| Compound | Symmetry | Case | Method | Remark | Result |
|---|---|---|---|---|---|
| BN | F-43m | Mg on B's site next to Mg on B's site, charge 0, spin 1, about C2v symmetry, nucleus: N with 3 B at 1.50 to 1.51 Å and 1 Mg at 1.81 Å, 3.05 Å from the atom with the most spin, mean of 4 alike | DD-PBE0 on HSE06 geometries | probably depends on the cell's size | isotropic part of the nitrogen-14 hyperfine tensor 1.63 MHz; ¹⁴N anisotropic hyperfine constant b (A∥ = a + 2b) 2.24 MHz; ¹⁴N quadrupole coupling constant e²qQ/h -2.54 MHz; atomic spin population (Voronoi partitioning) 0.080 electrons |
| wurtzite GaN | P63mc | Li on Ga's site next to interstitial Be, charge +1, spin 1/2, about Cs symmetry, nucleus: N with 1 Li at 1.93 Å and 3 Ga at 1.95 to 2.03 Å, with the most spin | r2SCAN on HSE06 geometries | in a test radical the isotropic part was over 25% off the all-electron value | isotropic part of the nitrogen-14 hyperfine tensor 41.5 MHz; ¹⁴N anisotropic hyperfine constant b (A∥ = a + 2b) 30.4 MHz |
| AlN | - | Al-site Hf next to Al-site Mg (Hf(Al)–Mg(Al)), charge +1, spin 1/2, about Cs symmetry, nucleus: N with 4 Al at 1.89 to 1.90 Å, 2.89 Å from the atom with the most spin, mean of 2 alike | PBEsol on HSE06 geometries | - | isotropic part of the nitrogen-14 hyperfine tensor 1.44 MHz; ¹⁴N anisotropic hyperfine constant b (A∥ = a + 2b) 3.11 MHz; ¹⁴N quadrupole coupling constant e²qQ/h 0.38 MHz; atomic spin population (Voronoi partitioning) 0.060 electrons |